At the GGA-PBEsol level, ordered Zr0.25Ti0.75Zn (P4mm) (remark: without LO-TO splitting) shows an ω_max(Γ) of 258 cm⁻¹.